Calculations on a W dopant on a Ge site (W$_{Ge}$) in Co$_{7}$Ti$_{4}$Ge$_{6}$ (Im-3m) (site fraction 1/12) with r2SCAN+rVV10 yield an electronic DOS in a window of about ±0.4 eV centered on the Fermi energy of 0.565 states/eV per atom.
Calculations on C40 TaSi2 (P6422) with hybrid DFT (HSE06) yield an electronic DOS in a window of about ±0.4 eV centered on the Fermi energy of 0.259 states/eV per atom.
With DFT (PBEsol), we obtain for a (11-20) slab of MnYCsBr$_{6}$ (P312) (film 14.0 angstroms in thickness) a valence band maximum below the vacuum level of 5.94 eV.
Calculations on Ca3PdAl3Ge2 (P-62m) with DFT (r2SCAN) yield a C$_{33}$ of 137.9 GPa, a C$_{44}$ of 68.09 GPa, a polycrystalline Poisson's ratio ν (Hill average) of 0.209, a longitudinal wave speed c$_{L}$ in a polycrystal of 5.833 km s⁻¹, an aggregate shear-wave velocity V$_{S}$ of 3.536 km s⁻¹ and a Debye temperature from elastic constants of 425.8 K.
With DFT (PBEsol), we obtain for the (10-11) surface of Mo6Cr7 (R-3m) (4.1 Å film) (remark: doubtful) a net spin moment of 0.34 μB/atom.
Calculations on Pd$_{9}$MoMg$_{2}$ (P4/mmm) with DFT (r2SCAN) yield a lattice parameter a of 3.904 Å and a unit-cell parameter c of 11.87 Å.
With DFT (r2SCAN), we obtain for a 2D sheet of V$_{2}$O$_{5}$ (C2/m) (number of layers: 2) a valence band maximum below the vacuum level of 9.14 eV.
With DFT (PBEsol), we obtain for a neutral vacancy on the As sublattice (V$_{As}$) (site 4 of 4) in a sheet of GeAs$_{2}$ (supercell of 48 atoms) a valence band maximum below the vacuum level of 4.91 eV.